Computed values

In2Al2AsSb3 (P1), (010)-oriented surface, slab thickness = 4.4 Å / HSE12s / electron affinity (EA) 3.5 eV
Mg2C (Fm-3m), (111) surface, 18.8 Å film / hybrid DFT (HSE06) / electron affinity (EA) 1.8 eV
WSTe, sheet / DFT (LDA) / electron affinity (EA) 4.1 eV
InCdTiCl6 (P312), (11-20) surface, 9.9 Å film / DFT-PBEsol / electron affinity (EA) 4.5 eV
FrNa2SbS4 (I-42m), (100)-oriented surface, slab thickness = 11.0 Å / hybrid DFT (HSE06) / electron affinity (EA) 3.1 eV
Ba2NiF6, (0001)-oriented film, ≈9-Å-thick layer with the outermost Ba substituted by Pb, indices in the ordered crystal's lattice basis / DFT-PBEsol / electron affinity (EA) 3.8 eV
YScIn2N4 (I-4m2), (100)-oriented surface, slab thickness = 11.8 Å / WC / electron affinity (EA) 2.9 eV
CsAgCl2 (Cmcm), (001) surface, 11.1 Å film / revTPSS / electron affinity (EA) 2.5 eV